Calculated properties

Calculations on V3SeI7 (P63mc) (at 2 GPa) with PBE+D3(BJ) yield a V/N of 26.2 Å³/atom. With LDA, we obtain for an atomically thin sheet of AlBP2 (remark: without LO-TO splitting) a top zone-centre optical mode of 879 1/cm. With r2SCAN, we obtain for 211 MAX phase AlV2C (under uniaxial strain of +2.4% in the [11-20] direction) a V/N of 12.0 Å³/atom. Calculations on monoclinic SnHfS4 (C2/m, monoclinic) with rev-vdW-DF2 (remark: doubtful) yield a DOS within ~0.2 eV of E_F of 0.088 states/eV per atom. Calculations on rhombohedral Ni6Pd (R-3, rhombohedral) with MEAM (force field) yield a stiffness matrix element C44 of 68.54 GPa. With MACE-MPA-0 (machine-learned potential), we obtain for HgCdOSe (P3m1) a V/N of 22.9 Å³/atom. With r2SCAN, we obtain for In3AlSb4 (Cm) (Cm order with 38% unlike pairs) an energy relative to the Cm ordering with 42% unlike pairs of 0.081 meV atom⁻¹. With r2SCAN, we obtain for orthorhombic Al5Ti3 (Pmmm, orthorhombic) (+3% (001) biaxial strain) a calculated E_g of 0.00 eV. With PBE0@PBE, we obtain for Sn2GeSi3N8 (Pm) a calculated smallest direct gap of 4.035 eV. With PBEsol, we obtain for Mn2ZnS3 (C2/m) (C2/m order) (remark: not the ground state) a ρ of 4.785 g/cm^3, an average nearest-neighbor distance ⟨d_NN⟩ of 2.495 Å, a lattice parameter a of 6.118 Å, a unit-cell edge length b of 10.59 Å, a lattice constant c of 6.165 Å and a β (conventional cell) of 109.4 degrees. With PET-OMat-S (machine-learned potential), we obtain for orthorhombic Ga2CrB2 (Imm2, orthorhombic) (remark: without LO-TO splitting) a top zone-centre optical mode of 943 1/cm. Calculations on tetragonal Nb2S5 (I4/mmm, tetragonal) with SevenNet-l3i5 (machine-learned potential) yield a stiffness matrix element C44 of 7.92 GPa. With PBE, we obtain for cubic HfSrO3 an electron effective mass m* of 0.49 m₀. Calculations on tetragonal VNb4N5 (I4/m, tetragonal) with LDA yield a net magnetization of 0.12 μB per atom. Calculations on monoclinic Al3FeO6 (Pc, monoclinic) with r2SCAN yield a net magnetization of 0.00 μB per atom. With r2SCAN, we obtain for φ-In2Ag (I4/mcm, tetragonal) (+1.6% (001) biaxial strain) (remark: doubtful: the k-mesh, or the interpolation on it, may be too coarse) a DOS within ~0.2 eV of E_F of 0.395 states/eV per atom, an energy relative to the unstrained structure of 2.853 meV atom⁻¹ and a mean in-plane stress σ_∥ (positive = tensile) of 0.864 GPa.